film of CaF₂(111) on BaCu₄S₃(010) by r2SCAN+rVV10 with HSE06 band edges → barrier height for holes going from CaF₂ to BaCu₄S₃ -6.37 eV, barrier height for electrons going from BaCu₄S₃ to CaF₂ 2.26 eV